Crystal & Space group & Theory & Result \\
\hline
CoCrSbO$_6$ & P4$_2$nm, No. 102 & r²SCAN+U & formation energy from the elements -1.6 eV/atom \\
PuTiO$_3$Cl & C2/m, No. 12 & r2SCAN & m$_e$*[010] 2.8 m0; effective mass m$_n$* for electrons 10° away from the a axis 13 m0; electron effective mass in a direction tilted 10 degrees from the perpendicular to the ab plane 43 m0 \\
Ag2Cr2SiS6 & C2/m & r2SCAN & nearest-neighbour bond length d(Si–S) 2.30 Å; nearest-neighbour bond length d(Ag–S) 2.37 Å; nearest-neighbour bond length d(Cr–S) 2.38 Å \\
ordered Sr$_{0.5}$Ca$_{0.5}$AuAl & P$\bar{3}$m1, No. 164 & r2SCAN & ħω_p 4.98 eV; root mean square (RMS) electron velocity on the Fermi surface 6.62 ×10⁵ m/s; ρλ 14.3 ×10⁻¹⁶ Ω m²; ω$_p$,min 3.01 eV; maximum plasma energy ħω_p 5.72 eV; product of resistivity and electron mean free path along the most favourable axis 11.2 ×10⁻¹⁶ Ω m² \\
Ir$_6$Zn$_5$Ge & Cmmm, No. 65 & r2SCAN & nearest-neighbour bond length d(Ir–Ge) 2.56 Å; nearest-neighbour bond length d(Ir–Zn) 2.57 Å \\
Hf$_6$Rh$_7$Ga$_{16}$ & Fm$\bar{3}$m, No. 225 & r2SCAN & wavelength of the reflectance dip 700 nm; reflectivity at the bottom of the spectral dip 45 % \\
Ba$_3$AsP & Cmmm, No. 65 & r²SCAN+rVV10 & electron effective mass for density of states calculations 0.37 m0; conduction band effective density of states N$_c$ at 300 K 5.7e+18 per cm³; E$_{CB2}$ − E$_{CB1}$ 0.20 eV; hole effective mass 0.30 m0; hole density-of-states effective mass 0.44 m0; effective DOS N$_v$ (T = 300 K) 7.4e+18 per cm³ \\
Fr$_2$Mg$_3$F$_8$ & C2/m, No. 12 & r2SCAN & electron effective mass for density of states calculations 0.50 m0; conduction band effective density of states N$_c$ at 300 K 8.8e+18 per cm³; E$_{CB2}$ − E$_{CB1}$ 1.33 eV; hole effective mass 4.9 m0; hole density-of-states effective mass 6.6 m0; effective DOS N$_v$ (T = 300 K) 4.3e+20 per cm³ \\
Mg$_2$Ir$_5$Si$_3$ & Cmc2$_1$, No. 36 & r2SCAN & N_5d(E$_F$) of Ir in states/(eV·Ir atom) 0.48; N_3p(E$_F$) of Si in states/(eV·Si atom) 0.19 \\
AgBiSe$_3$ & Cmcm, No. 63 & r²SCAN+rVV10 & mean Bader basin volume V$_{Bader}$ of Ag 19.1 Å3; mean Bader basin volume V$_{Bader}$ of Bi 25.4 Å3; mean Bader basin volume V$_{Bader}$ of Se 27.4 Å3 \\
Ba2LaYSe4 & P2/m & r²SCAN+rVV10 & atomic volume 30 A^3/atom \\
Zr$_3$Zn & Pm$\bar{3}$n, No. 223 & r2SCAN & interband imaginary permittivity ε″ at 0.5 eV 92; interband imaginary permittivity ε″ at 0.75 eV 93; interband imaginary permittivity ε″ at 1 eV 53; interband imaginary permittivity ε″ at 1.25 eV 52; interband imaginary permittivity ε″ at 1.5 eV 39; interband imaginary permittivity ε″ at 2 eV 24 \\
La$_2$O$_2$Se & P6$_3$/mmc, No. 194 & r2SCAN & average net Bader charge per La atom 2.03 e; average net Bader charge per O atom -1.37 e; average net Bader charge per Se atom -1.31 e \\
Gd2SiBr2 & P-3m1 & r²SCAN+rVV10 & atomic volume 29 A^3/atom \\
Nb$_{12}$PdAl$_3$ & Pmmm, No. 47 & r2SCAN & absorption cross section per unit volume of a small sphere in water from 400 to 700 nm 12 μm²/μm³; absorption cross section per unit volume of a small sphere in water from 700 to 1350 nm 3.6 μm²/μm³ \\
SrEuTe$_2$ & R$\bar{3}$m, No. 166 & r²SCAN+rVV10 & N_4d(E$_F$) of Sr in states/(eV·Sr atom) 0.005; N_5d(E$_F$) of Eu in states/(eV·Eu atom) 0.005; N_4f(E$_F$) of Eu in states/(eV·Eu atom) 0.38; N_5s(E$_F$) of Te in states/(eV·Te atom) 0.00; N_5p(E$_F$) of Te in states/(eV·Te atom) 0.004 \\